Crystal & Symmetry & Case & Theory & Result \\
\hline
W2CaSrO8 & I-4, tetragonal & - & MACE-MPA-0+D3(BJ) (machine-learned potential) & transverse speed of sound in a polycrystal 1.798 km/s; elastic Debye temperature 249.3 K \\
Ti2Te & P63/mmc & on the lattice of Pt2Te & hybrid DFT (HSE06) & net magnetic moment 0.72 μB per atom \\
Zn2Hg2CdSe5 & I-4m2, tetragonal & biaxially strained by -2% in the (001) plane & PET-OMat-S (machine-learned potential) & lowest optical phonon at the zone centre (negative if imaginary) 21.51 cm⁻¹ \\
Ca6Bi3IBr2 & C2/m & - & AM05 & calculated band gap 0.81 eV \\